Compound	Symmetry	System	Functional	Remark	Result
hexagonal wurtzite ZnO	-	fully relaxed cell	r2SCAN+rVV10	not checked against measurements	longitudinal bulk acoustic wave velocity along the c axis, open circuit 6.50 km/s
cubic zinc-blende GaN with 16.7% of the cations substituted by Yb	-	σ = 0, single SQS configuration, Ga40Yb8N48	HSE06 on r2SCAN+rVV10 geometries	this method missed its lab check; 4f levels left out	calculated bandgap (counting any defect levels) 3.16 eV
polar orthorhombic (Pca21) ZrO2 with Y on 6.25% of the cation sites, Ge on 3.12% of the cation sites and compensating vacancies on 1.56% of the O sites	-	stress-free, one quasi-random Zr29Y2GeO63 cell, single domain, axis 1 the long one and 3 along the polarization as counted from fluorite	r2SCAN+rVV10	not checked against measurements; functionals disagree widely	piezoelectric tensor element e33 -1.17 C m⁻²
CCHCH2O adsorbed on Co(0001)	-	-	RPBE//rev-vdW-DF2	the same calculation in rev-vdW-DF2 missed its lab check	reaction energy to form it from the gases CH4, H2O and H2 4.85 eV
reaction Rh(CH3C(O)CHC(CH2)O)(acac)* → Rh(acac)* + CH3C(O)CHC(CH2)O* on Rh(111) precovered with 2.5 I per nm²	-	1.57 nm² cell, acac: acetylacetonate	harmonic transition-state theory on rev-vdW-DF2	this method missed its lab check on clean surfaces' barriers; DFT didn't follow the whole path	log10(kf/s⁻¹) at 200 °C -0.3; log10(kf/s⁻¹) at 300 °C 2.2; log10(kf/s⁻¹) at 400 °C 4.0; log10 of the backward rate constant in site⁻¹ s⁻¹ at 300 °C and unit coverages 5.2
clean Ru(0001) surface	-	surface Ru atom (bonded to 9 Ru, and to Cl of the adsorbate; level with the adsorbate-free surface's top heavy atom; one of 3 alike) beside the adsorbed product of the step HfCl4 → HfCl3* + Cl*, coverage 0.99 × 10¹⁴ cm⁻²	RPBE ΔSCF on r2SCAN+rVV10 geometries	its lab check passed, but had no case like this; the product may have lower forms	Ru 3d5/2 core-level binding energy relative to EF (calibrated against one experimental peak) 279.75 eV; Ru 3d5/2 BE shift from the substrate signal -0.24 eV
4H-silicon carbide	-	V_{C}–Ge_{Si} complex, 4H polytype, charge +1, spin 1/2, on the hexagonal site of Si and the quasi-cubic site of C, about Cs symmetry, nucleus: C with 4 Si at 1.86 to 1.89 Å, 1.86 Å from the atom with the most spin, mean of 2 alike	DD-PBE0 on HSE06 geometries	-	¹³C isotropic hyperfine parameter a_iso 14.5 MHz; ¹³C anisotropic hyperfine parameter b (A∥ = a + 2b) 2.48 MHz; net unpaired spin inside the atomic Voronoi polyhedron 0.026 electrons
diamond cubic Si	Fd-3m	B on Si's site next to interstitial F, charge 0, C1 but nearly Cs symmetry	r²SCAN	-	average F–Si bond length (2 bonds of the defect F, 64-site supercell, single k-point) 1.750 Å; average B–Si bond length (2 bonds of the defect B, 64-site supercell, single k-point) 2.043 Å; net spin magnetic moment 0 Bohr magnetons
melt-quenched amorphous InGaZnO4 (quench rate 3 K/ps)	-	H atom (of a hydroxyl; nearest O at 0.997 and 1.70 Å; its O has Ga at 1.88 Å (which has 4 O), In at 2.18 Å (6 O)) at interstitial H (charge +1; as a hydroxyl; nearest metals Ga at 2.3 Å, In at 2.5 Å, In at 2.8 Å, In at 3.1 Å and Zn at 3.2 Å)	LAK on r2SCAN geometries	such values missed their lab check, which had only other elements; a learned potential made the glass	²H C_Q 0.199 MHz; asymmetry parameter of the nuclear quadrupole interaction 0.10
substitutional defect Cu_Mo in an unsupported 2H-MoTe2 sheet one monolayer thick	-	-	rev-vdW-DF2	a lower bound, as the guest's own compounds aren't counted; not checked against measurements	defect formation energy in the neutral charge state, Mo-rich limit, bulk fcc Cu as the Cu reservoir 3.32 eV; defect formation energy in the neutral charge state, Te-rich limit, bulk fcc Cu as the Cu reservoir 2.79 eV
pristine GaAs(110)	-	surface Ga atom (bonded to 3 As, and to Br of the adsorbate; 0.2 Å below the adsorbate-free surface's top heavy atom) beside reacted HBr (split into Br (on Ga) and H (on As)), coverage 0.74 × 10¹⁴ cm⁻²	r2SCAN on r2SCAN+rVV10 geometries	other products may be lower	net Bader charge of the gallium atom in the ground state 0.84 e; Bader charge on core-ionised Ga, counting the hole's positive charge 0.81 e
unsupported (101) nanosheet comprising 8 cationic layers of orthorhombic Pca21-HfO2	-	c-axis polarization, per 36 Å² cell: 1 extra NH2⁻ on the positive side, 1 extra H⁺ on the negative side	LDA on r2SCAN+rVV10 geometries	not checked against measurements; sensitive to the arrangement of H	vacuum-level shift on going from the negatively to the positively polarised face 0.26 eV
Ir interstitial in hydrogenated amorphous silicon carbonitride (a-SiCN:H, 39 at.% H)	-	EF at midgap	r²SCAN	not checked against measurements; the glass is a bond-switching model	lowest-energy charge state 0.00 e
α-quartz silicon dioxide	-	O_{i}–Sn_{Si} complex, charge +2, spin 1, about C1 symmetry, nucleus: O with 1 O at 1.22 Å and 1 Si at 1.92 Å, 1.22 Å from the atom with the most spin	HSE06	-	l = 1 component of the spin population in the atom's PAW sphere 0.573 electrons
Si-site-doped SiGe (F-43m) with 7.3×10²⁰ P atoms per cm³ (3.12% of that sublattice)	-	ordered-alloy model without spin-orbit coupling, periodic arrangement of neutral dopant atoms, undoped bulk r2SCAN cell dimensions	r²SCAN	not checked against measurements	penetration of the Fermi level into the rigid conduction band of the undoped host filled with as many electrons 0.234 eV; rigid-band density of states at the Fermi level of the undoped host at the same electron concentration 4.9e+21 per eV per cm³
bcc Mo(110) / Ti-terminated C49 TiSi2(010) junction	-	listed bottom to top, 9:5 surface-cell match, strain ≤ 1.5%, close-packed rows parallel	r2SCAN + Landauer transport	this method missed its lab check on sharp joins of pure metals; an idealized interface; may not be converged	Sharvin-corrected specific resistance 7.82 fΩ m²; average electron reflection coefficient, incident from the bottom Mo 91.8 %; mean electron reflection probability for incidence from the upper TiSi2 56.8 %; Landauer–Büttiker conductance per unit area 0.09499 ×10¹⁵ S/m²
coherent Ru/TiN(100) film-substrate system, with Ru strained to the bare substrate	-	overlayer coverage Θ = 1 monolayer	r2SCAN+rVV10	-	work function Φ 4.02 eV; d_min(first layer–N_sub) 1.94 Å; Bader charge per atom in the first layer -0.22 e; size of the outermost atomic layer's Hirshfeld spin moment, per atom 0.00 Bohr magnetons; εd − EF (top layer) -1.07 eV
bare Ru(0001) as against amorphous HfO2 with 6.7 × 10¹⁴ OH/cm²	-	initial uptake of HfCl4 after the inhibitor C6H6 (100 Pa; a full layer wherever it stays), p_precursor = 10 Pa	transition-state theory on r2SCAN+rVV10 (no better than guessing on published processes)	this method missed its lab check on sticking probabilities; first steps on ideal surfaces, not a film's selectivity; one patch of a glass that a learned potential made; the limits are for a further step that takes 1 s or no time; this approach missed its lab check on selectivity; uptake on HfO2 may be too high; uptake on Ru(0001) is rough	lower bound on log10 of the ratio of uptake rates, Ru(0001) to HfO2, at 150 °C -12.7; lower bound on log10 of the ratio of uptake rates, Ru(0001) to HfO2, at 250 °C -13.5; upper bound on log10 of the uptake-rate ratio, Ru(0001) to HfO2, at 150 °C -6.4; upper bound on log10 of the uptake-rate ratio, Ru(0001) to HfO2, at 250 °C -6.1
hydroxylated α-Al2O3(0001), with 15.3 bridging OH per nm², after replacing 5.1 OH per nm² by Br	-	removal of one surface atom as AlBr3(g), 1.37 nm² cell	rev-vdW-DF2//r2SCAN+rVV10	not checked against measurements; a rebuilt layer, which a real surface needn't reach; an upper bound	minimum removal energy over the sites sampled, any ligands coming from the surface 2.92 eV
gas-phase reaction Cu(OMe) → CuH + HCHO	-	-	PBE0-D3(BJ)	not checked against measurements	ΔH‡ (298 K), one step 104.7 kJ/mol; entropy of activation at 298 K and 1 bar (one step) -9 J/(mol K)
gaseous BCl(NEt2)	-	name: chloro(diethylamido)boron	binary-encounter-Bethe (BEB) theory on Hartree-Fock orbitals with an ωB97M-V threshold	not checked against measurements	Maxwellian electron-impact ionization rate coefficient at Te = 2 eV 5e-16 m³/s; Maxwellian electron-impact ionization rate coefficient at Te = 3 eV 3.4e-15 m³/s; Maxwellian electron-impact ionization rate coefficient at Te = 5 eV 2.1e-14 m³/s; Maxwellian electron-impact ionization rate coefficient at Te = 10 eV 1.1e-13 m³/s
polar orthorhombic (Pca21) ZrO2 with Ga on 3.12% of the cation sites and Ta on 3.12% of the cation sites	-	σ = 0, Zr30GaTaO64 SQS (one configuration), monodomain, direction 1 = longest axis, direction 3 = +P defined from the fluorite structure	r²SCAN	not checked against measurements	stiffness tensor element c11 322 GPa; stiffness tensor element c22 378 GPa; stiffness tensor element c33 380 GPa; stiffness tensor element c23 124 GPa; stiffness tensor element c13 92 GPa; stiffness tensor element c12 120 GPa
unsupported (110) nanosheet comprising 8 cationic layers of orthorhombic Pca21-Hf0.5Zr0.5O2	-	polar c axis, layer-by-layer Hf/Zr ordering, no adsorbates	HSE06 on r2SCAN+rVV10 geometries	not checked against measurements; the k-mesh can miss a band edge	Eea relative to the bulk conduction-band edge (mean of both sides) 1.10 eV
loss of H⁻ from gaseous RuH2F2⁻ to give RuHF2	-	-	ωB97M-V//ωB97X-D3(BJ)	not checked against measurements	dissociation energy at 0 K 3.70 eV
O interstitial at the Σ27 boundary joining (1 -4 1) and (-11 -4 5) planes of two bcc W grains, asymmetric, misorientation 35.4°	-	ML-potential energy ranking 29 of 88 (1 = lowest energy), solute loading 0.78 atoms per nm²	r²SCAN	the solute changed the boundary's structure	shortest O-W contact 2.08 Å; Bader charge of the O solute -1.31 e; Voronoi volume of the oxygen solute atom 11.3 Å^3
amorphous InZnO_x (In/Zn = 1/5)	-	H atom (of a hydroxyl; nearest O at 0.991 and 1.79 Å; its O has Zn at 2.01 Å (which has 4 O), Zn at 2.08 Å (5 O), In at 2.25 Å (5 O)) at interstitial H (charge +1; as a hydroxyl; nearest metals Zn at 2.4 Å, In at 2.8 Å, Zn at 2.8 Å, Zn at 2.8 Å and In at 2.9 Å)	r²SCAN	such values missed their lab check, which had only other elements; a learned potential made the glass; includes a lasting rearrangement of the glass	²H C_Q 0.218 MHz; asymmetry parameter of the nuclear quadrupole interaction 0.02
interstitial H in amorphous In-Ga oxide (In:Ga = 2:1)	-	mean over sites	HSE06	a learned potential made the glass; not checked against measurements	lowest single-hop barrier, charge +1, proton hopping to another O 0.74 eV
gas-phase dissociative ionization e⁻ + GaMe3(OMe2) → GaMe2(OMe2)⁺ + CH3 + 2 e⁻	-	-	ωB97M-V//ωB97X-D3(BJ)	not checked against measurements	reaction threshold energy from thermochemistry at 0 K 8.18 eV
reaction Mo(CH2CHCH2)Cp(CO)2* → Mo(CH2CHCH2)Cp(CO)* + CO* on Mo(110) precovered with 2.9 CH2CHCH2 per nm²	-	1.75 nm² of surface per periodic cell	harmonic transition-state theory on RPBE//rev-vdW-DF2	the layer rearranges into a higher form than its reference, and a lower one may exist; the search may have missed a lower arrangement of the layer; only an estimate, as no saddle converged; may be too fast, as any rise to the separated fragments isn't counted	decadic logarithm of the reactive sticking coefficient at 300 °C in the absence of blocking by the layer -19.9
gas-phase ligand-exchange reaction Ni(CH2CHCH2)2 + Zn(C2H5)2 → Ni(CH2CHCH2)(C2H5) + Zn(CH2CHCH2)(C2H5)	-	-	transition-state theory with Eckart tunneling on PBE0-D3(BJ)//ωB97X-D3(BJ)	not checked against measurements	log10 k_HPL at 100 °C (k in cm³/molecule/s) -21.0; log10 k_HPL at 200 °C (k in cm³/molecule/s) -18.4; log10 k_HPL at 300 °C (k in cm³/molecule/s) -17.2; log10 k_HPL at 400 °C (k in cm³/molecule/s) -16.8
Si vacancy near the SiO2/Si0.75Ge0.25(001) interface (Si0.75Ge0.25 strained to Si)	-	8.9 Å into the Si0.75Ge0.25 from interface 2, at a site bonded to 1 Ge + 3 Si, Fermi level at the VBM of Si0.75Ge0.25, against Si	HSE06	one site in one model; a nearby site is lower; a lower state of another sort isn't counted; not converged with the cell's size; not checked against measurements	formation energy for a defect charge of -1 4.24 eV; formation energy for a defect charge of -2 4.83 eV
the gas-phase reaction Al(CH3CH(CH2)CH3)F2 → Al(CH3)F2 + CH3CHCH2	-	-	optB88-vdW//PBE0-D3(BJ)	the same calculation in ωB97M-V missed its lab check on main-group barriers	enthalpy of activation at 298 K for a single step 133.8 kJ/mol